CrPt5 (P4/mmm, No. 123) by r2SCAN meta-GGA -> atomic volume 15.0 Å^3/atom
AuCuNi8 (C2/m, No. 12) by PET-OMat-S (machine-learned potential) -> atomic volume 11.6 Å^3/atom
Fe2IrPt3Rh3 (Cm, No. 8) by GGA-PBEsol (remark: not the ground state) -> atomic volume 13.7 Å^3/atom
Pd8Cu (I4/mmm) by PET-OMat-S (machine-learned potential) -> atomic volume 15.0 Å^3/atom
Co3NiPd2Sn8 (P1, No. 1) by MACE-MPA-0 (machine-learned potential) -> atomic volume 19.0 Å^3/atom
NbW2 (P-3m1, No. 164) by GGA-PBEsol -> atomic volume 16.2 Å^3/atom
NbSbTi2 (P4/mmm, No. 123) by r2SCAN+SOC -> atomic volume 18.1 Å^3/atom
AlGaIn2Se6 (C2/c, No. 15) by r2SCAN meta-GGA -> atomic volume 26.6 Å^3/atom